First-principles data

Crystal & Space group & Theory & C$_{abs}$/V of a small sphere in water (400–700 nm) [μm²/μm³] & C$_{abs}$/V of a small sphere in water (700–1350 nm) [μm²/μm³] \\
\hline
ScIr6Ga5 & Immm & r2SCAN meta-GGA & 12 & 5.7 \\
ZrZnTe$_2$ & Amm2, orthorhombic & r2SCAN meta-GGA & 11 & 4.6 \\
Y$_3$BS$_2$ & Fddd, orthorhombic & r2SCAN meta-GGA & 17 & 8.9 \\
GaZn$_2$Sc$_3$ & P4/mmm, tetragonal & r2SCAN meta-GGA & 15 & 3.9 \\
AgHf$_2$N & Cmcm, orthorhombic & r2SCAN meta-GGA & 18 & 4.7 \\
Ca3Pt8Ga & R3m & r2SCAN meta-GGA & 15 & 5.4 \\
InIrSm & P$\bar{6}$2m, hexagonal & r2SCAN meta-GGA & 14 & 5.6 \\
La3Rh7As4 & C2/m & r2SCAN meta-GGA & 15 & 4.8 \\
InNi$_2$La$_4$B$_6$ & R$\bar{3}$m, rhombohedral & r2SCAN meta-GGA & 12 & 4.7 \\
ZnIrSr$_2$ & Amm2, orthorhombic & r2SCAN meta-GGA & 20 & 7.1 \\
LaMg2Pd2Sn2 & R-3m & r2SCAN meta-GGA & 19 & 11 \\
LaCaGe$_3$ & Cmcm, orthorhombic & r2SCAN meta-GGA & 14 & 6.9 \\
TaZrB$_2$ & Amm2, orthorhombic & r2SCAN meta-GGA & 14 & 4.9 \\
AlRh$_2$LaCa & Imm2, orthorhombic & r2SCAN meta-GGA & 16 & 5.9 \\
AgAl7 & R-3m & r2SCAN meta-GGA & 3.7 & 0.97 \\
Al$_3$IrNb$_{12}$ & Pmmm, orthorhombic & r2SCAN meta-GGA & 11 & 3.4 \\
MgAgAuIn & F-43m & r2SCAN meta-GGA & 8.9 & 4.7 \\
Pd$_4$Y$_3$La & Pm, monoclinic & r2SCAN meta-GGA & 21 & 6.7 \\
Al$_4$ScY$_3$ & P4/mmm, tetragonal & r2SCAN meta-GGA & 13 & 3.3 \\
AlAuHf$_4$N$_2$ & P$\bar{6}$m2, hexagonal & r2SCAN meta-GGA & 15 & 4.1 \\
AuPt$_4$Pd & P4/mmm, tetragonal & r2SCAN meta-GGA & 13 & 2.3 \\
Zn$_2$Ag$_2$Sr & I4/mmm, tetragonal & r2SCAN meta-GGA & 24 & 3.3 \\
CuTaSi$_2$ & P4/nmm, tetragonal & r2SCAN meta-GGA & 8.9 & 3.1 \\
CaNiBi2 & P4/nmm & r2SCAN+rVV10 & 26 & 5.7 \\